r2SCAN gives recoil-free γ-ray resonance absorption by tin-119 in lithium cobalt tin oxide (Li2CoSnO4) (space group C2, no. 5) a Sn Mössbauer shift δ (w.r.t. CaSnO3 or SnO2) of 0.23 mm/s, a QS(Sn) of 1.06 mm/s, a Sn-site Vzz of -12.8 ×10²¹ V/m² and a η of the EFG at Sn of 0.00.